First-principles data

Calculations on the reaction Co(iPr-dad)2* → Co(CH3CH(CH3)NCHCNCH(CH3)CH3)(iPr-dad)* + H* on Si-terminated CoSi2(111) precovered with 4.0 CH3 per nm² (1.49 nm² cell, iPr-dad: 1,4-diisopropyl-1,4-diazabutadiene) with harmonic transition-state theory on r2SCAN+rVV10//rev-vdW-DF2 (remark: the same calculation in rev-vdW-DF2 missed its lab check on clean surfaces' barriers; the layer rearranges into a higher form than its reference, and a lower one may exist; any barrier to entering the layer is left out; may be too fast, as any rise to the separated fragments isn't counted) yield a log10 of the reaction probability per collision from the gas (300 °C, if the layer doesn't block it) of -4.9.
Calculations on gaseous Sb(SMe)3 (name: tris(methanethiolato)antimony) with ωB97X-D3(BJ) yield a shortest Sb-S distance (center to ligand) of 2.388 Å, a longest Sb-S distance (center to ligand) of 2.394 Å, a smallest S-Sb-S angle of 91 degrees and a largest S-Sb-S angle of 99 degrees.
With rev-vdW-DF2, we obtain for the reaction SiH3CH3* → CH3* + SiH3* on Ni/Si-terminated NiSi(111) precovered with 1.9 (EtCp) per nm² (1.54 nm² cell) (remark: this method missed its lab check on clean surfaces' barriers; the clean surface was searched harder than the layer; only an estimate, as no saddle converged; it binds differently on the clean surface; the clean surface's cell may differ in width) an energy of the transition state less that on the clean surface, both relative to the gas of -0.36 eV.
With HSE06 on r2SCAN geometries, we obtain for an O atom (bonded to 1 In and 3 Zn; 2.28 Å from the defect) at interstitial H (charge +1; as a hydroxyl; nearest metals Zn at 2.4 Å, Zn at 2.4 Å, Zn at 2.5 Å, Zn at 2.8 Å and Zn at 2.8 Å) in amorphous oxide of In and Zn in the atomic ratio 1:5 (remark: such values missed their lab check; a learned potential made the glass) a quadrupole coupling C_Q of ¹⁷O of -3.01 MHz.
Calculations on the gas-phase dissociative electron attachment e⁻ + Sn(OMe)4 → Sn(OMe)3⁻ + OCH3 with CCSD(T)//ωB97X-D3(BJ) (remark: not checked against measurements) yield a thermochemical threshold energy at 0 K of 0.12 eV.
Calculations on a surface O atom (bonded to 2 Al; 4.9 Å below the adsorbate-free surface's top heavy atom) beside reacted Mo(NtBu)2(NMe2)2 (turned into C12H31MoN4 (with H from the slab, on O)) on amorphous Al2O3 with 7.2 OH per nm² (coverage 0.45 per nm²) with r2SCAN ΔSCF on r2SCAN+rVV10 geometries (remark: its lab check passed, but had no case like this; one small patch, and a learned potential made the glass; the surface is metastable, as it has a lower form; other products may be lower) yield a core-level O 1s binding energy (from the vacuum level of the adsorbate-free surface, calibrated to one measured line) of 534.60 eV, a core-level O 1s binding-energy shift (relative to the substrate's own line) of -1.43 eV, an initial-state part of the O 1s shift (relative to the substrate's own line) of -1.31 eV and a final-state (screening) part of the O 1s shift (relative to the substrate's own line) of -0.12 eV.
Calculations on a hexagonal wurtzite ZnO(0001) slab between the O-terminated (101) surfaces of two IrO2 electrodes shorted together (8 cation planes thick, rutile IrO2 strained to fit the film, abrupt single-domain model, planes counted from the interface that the polarization points away from) with r2SCAN+rVV10 (remark: not checked against measurements) yield a mean cation Bader charge in cation plane 1 of 1.28 e, a mean cation Bader charge in cation plane 2 of 1.27 e, a mean cation Bader charge in cation plane 3 of 1.27 e, a mean cation Bader charge in cation plane 4 of 1.27 e, a mean cation Bader charge in cation plane 5 of 1.27 e and a mean cation Bader charge in cation plane 6 of 1.27 e.
With HSE06 on r2SCAN+rVV10 geometries, we obtain for the anatase polymorph of TiO2 with 1 Lu and 1 Ta incorporated substitutionally at Ti sites for every 16 formula units (energetically preferred among sampled configurations, mechanically free) (remark: the same calculation in r2SCAN+rVV10 missed its lab check; the rutile cell can't hold a distortion that may lower it; these methods wrongly put other TiO2 phases below rutile) an energy relative to the rutile phase of -85.9 meV per formula unit.
With r2SCAN on r2SCAN+rVV10 geometries, we obtain for an F atom (in C5H3F6O2; bonded to C; one of 6 alike) of reacted hexafluoroacetylacetone (enol) (turned into C5H3F6O2 (with H from the slab, on Si)) on Si(110), with one H on each top Si atom (coverage 0.80 per nm²) (remark: other products may be lower) a Bader charge of F (ground state) of -0.66 e, a Bader charge of F (with the core hole, counting its charge) of 0.07 e, an adsorbate's gain of Bader electrons with the core hole (which overstates the charge transfer) of 0.07 and a range of the initial-state F 1s shifts over the like atoms (highest less lowest) of 0.25 eV.
With rev-vdW-DF2//r2SCAN+rVV10, we obtain for the etch reaction SnF4(s) + 2 Hacnac(g) → SnF2(acnac)2(g) + 2 HF(g) (acnac = 4-iminopent-2-en-2-olate) of SnF4(s) [I4/mmm] (remark: only r2SCAN+rVV10 has a lab check's verdict) an overall reaction energy per atom removed of 0.61 eV.
Calculations on InGaZnO4 (space group R3m) with 6.25% Pb substitution on the Ga sublattice (7.7×10²⁰ cm⁻³) (gallium and zinc occupying different crystal layers, neutral dopant superlattice, r2SCAN cell parameters of the undoped host, SOC excluded) with LAK on r2SCAN geometries (remark: not checked against measurements; the conduction band edge is ill-defined) yield a shift on doping of the lowest level into which the conduction band edge splits (majority spin) of -0.841 eV, a spectral weight of the lowest level into which the conduction band edge splits (majority spin) of 47 %, a shift on doping of the second-lowest level into which the conduction band edge splits (majority spin) of 0.519 eV and a spectral weight of the second-lowest level into which the conduction band edge splits (majority spin) of 52 %.
With DFT-r2SCAN, we obtain for the point defect Ti_{i} in α-quartz germanium dioxide (minimum-energy geometry along the jump path) (remark: not checked against measurements) a relaxation volume (charge +2, Fermi level at the valence band top) of 18.5 Å³ and a relaxation volume (charge +2, Fermi level at the conduction band bottom) of 31.8 Å³.